Computed values

formula	space group	functional	remark	energy relative to the composition-weighted average of BaMnO₃ and SrMnO₃ in their P63/mmc forms [meV/atom]
Mn₂SrBaO₆	P6̄m2	LDA+U	not the ground state; doubtful: the cell and its end members may not have kept one structure	13.25